DFT results

[GGA-PBEsol] In3Sc, (111) surface slab, thickness ≈ 13 Å, Mg substituted for the outermost In: density of states within about 0.2 eV of the Fermi level = 0.809 states/eV per atom
[GGA-PBE] WGeSi (I4mm) (remark: doubtful: it includes the strain energy of another functional's geometry): formation energy = -0.02 eV/atom
[PBE+rVV10L] ordered Hf0.5Ti0.25Zr0.25S2 (#10) (remark: doubtful: it includes the strain energy of another functional's geometry): energy of mixing from Hf3ZrS8 and Ti3ZrS8 in the P2/m structure = 8.546 meV/atom
[HSE06@PBE] rock-salt zinc(II) oxide, (001) face, 10.7 Å thick: calculated smallest direct gap = 3.790 eV; vs experiment: bulk ZnO (P63mc): band gap = 3.2 eV (300 K)